Calculated properties

SevenNet-l3i5 (machine-learned potential) predicts that copper aluminum ditelluride (CuAlTe2) in R-3m, No. 166 has a lowest zone-centre optic mode frequency (negative when imaginary) of 41.77 cm^-1. DFT (PBE) gives a neutral platinum vacancy in platinum digermanide (PtGe2) in Pnnm, No. 58 (24-atom host supercell) a mean density of states in a window of roughly ±0.4 eV centred on EF of 0.386 states/eV per atom. DFT (PBEsol) gives Ni substituting for Cu in RuCuAl4 in I422 (1 in 4) a mean density of states in a window of roughly ±0.4 eV centred on EF of 0.495 states/eV per atom. RPBE gives a (100)-oriented surface of t-hafnium oxide (t_film = 5.4 Å) an IP of 4.57 eV.